First-principles data

| Compound | Symmetry | Case | Method | Remark | Result |
|---|---|---|---|---|---|
| solid Ta(C7H7)(C5H4Me) (C7H7 has SMILES C1=CC=C[CH-]C=C1) | - | crystal of discrete molecules packed in P21/c, 4 f.u. in the primitive cell | rev-vdW-DF2 | this method missed its lab check on differences between like compounds; this functional's sublimation energies depend on the pseudopotentials | vibrationless sublimation energy Δ_subE at 0 K 106.8 kJ/mol; ΔH_sub(298 K) estimated as ΔE_static − 2RT 101.8 kJ/mol; cohesive energy of the crystal relative to unrelaxed molecules 107.9 kJ/mol; monomer relaxation energy E(optimized) − E(crystal geometry) -1.2 kJ/mol |
| gas-phase dissociative ionization e⁻ + GeH3(OtBu) → GeH3 + OtBu⁺ (rearranged) + 2 e⁻ | - | - | B2GP-PLYP-D3(BJ)//ωB97X-D3(BJ) | not checked against measurements | reaction threshold energy from thermochemistry at 0 K 9.64 eV |
| adsorbed NH₂ on the Ni/Si-terminated (111) surface of NiSi | - | simulation cell of 1.16 nm² in the surface plane | RPBE//rev-vdW-DF2 | not checked against measurements; the surface itself rearranges | average formation energy per adsorbate at a coverage of 12.1 nm⁻², relative to gas-phase NH₃ and H₂ 0.14 eV |
| amorphous sp²-bonded BN | - | one Ne atom | rev-vdW-DF2 on r²SCAN+rVV10 geometries | not checked against measurements; the glass is a bond-switching model; in some cells counted from a lower form of the glass | solution energy at the most stable site (relative to the free gas, negative if bound, median of 5 cells) -0.13 eV |
| an O vacancy near the interface of SiO2 on Si0.5Ge0.5(001) strained to Si | - | 4.5 Å into the amorphous SiO2 from interface 2, at a site bonded to 2 Si | HSE06 hybrid DFT | one site in one model; one charge is only metastable; this method missed its lab check | (+1/0) charge transition level above the VBM of Si₀.₅Ge₀.₅ -2.40 eV; (+1/0) charge transition level below the CBM of Si₀.₅Ge₀.₅ 3.14 eV; ε(+1/0) − E_VBM, a-SiO₂ 2.00 eV; depth of the (+1/0) defect level below the conduction band edge of amorphous SiO₂ 5.47 eV |
| Al atom dissolved interstitially in amorphous LaAlO₃ | - | net charge +3, mean of the cells | r2SCAN meta-GGA | a learned potential made the glass | Bader charge of Al at the transition state of migration 2.55 e; net spin moment at the transition state of migration 0 μ_B; closest-atom distance from Al in the transition-state configuration for migration 1.75 Å; host strain energy at the saddle point of the hop 9.13 eV |
| the aqueous reaction NH2OH + Si(OH)3(OB(OH)2) → B(OH)2(ONH2) + Si(OH)4 | - | undissociated molecules at 1 mol/L in pure water, no explicit solvent | r²SCAN-D4/SMD//B3LYP-D4 | checked against only a few measurements | ΔG of reaction (25 °C) -6.2 kJ/mol |
| amorphous In-Ga-Zn oxide (In:Ga:Zn = 4:2:3) | - | O atom (bonded to 1 In, 1 Ga and 1 Zn at 1.86 to 2.16 Å), defect-free, quenched sample 3 | r²SCAN with semicore states | such values missed their lab check; a learned potential made the glass | C_Q (e²qQ/h) of ¹⁷O 4.68 MHz |
| beta-Ga₂O₃ | C2/m, No. 12 | Mo_Ga center, 4i lattice site, nearest-neighbour shell of 4 O atoms, mean separation 1.85 Å | DD-RSH-CAM | - | ZPL (e⁻ capture at q = +3) 3.21 eV; relaxation energy for electron capture in charge state +3 1.23 eV; average vibrational quantum for electron capture by a centre of charge +3 95 meV; HR factor S, lower limit (e⁻ capture, charge state +3) 12.9; classical energy barrier to non-radiative electron capture by the defect in charge state +3 0.81 eV; peak emission energy E_em for electron capture at charge +3 (if radiative) 1.99 eV |
| diamond cubic Si | Fd-3m | interstitial Ta, charge +1, spin 1, about C3v symmetry, nucleus: Ta with 10 Si at 2.44 to 2.81 Å, part of the defect and with the most spin | HSE06 hybrid DFT | transition-metal guests' couplings missed their lab check; the ground state is unsure; sensitive to the k-mesh; much of the isotropic part may be the PAW potential's error; the PAW potential made test molecules' isotropic parts too large; the orbital term is left out, and may be large; the isotropic part lacks core polarization; in a test radical the isotropic part was over 25% off the all-electron value | tantalum-181 hyperfine A-tensor principal value closest to zero -75.7 MHz; A(¹⁸¹Ta) principal component (intermediate in magnitude) -75.7 MHz; principal ¹⁸¹Ta hyperfine coupling constant (largest in magnitude) -112 MHz |
| the gas-phase dissociative electron attachment e⁻ + SnCl2(NMe2) → SnCl(NMe2) + Cl⁻ | - | - | PBE0-D3(BJ)//ωB97X-D3(BJ) | not checked against measurements | reaction threshold energy from thermochemistry at 0 K -1.22 eV |
| Langmuir–Hinshelwood step cyclo[CCH₂CH₂CCHCH₂CH₂CH](a) + O(a) → cyclo[CCCH₂CH₂CCHCH₂CH₂](a) + OH(a) over Ir(211) | - | - | RPBE//rev-vdW-DF2 | not checked against measurements | energy change of the surface reaction, each species adsorbed on its own -0.59 eV |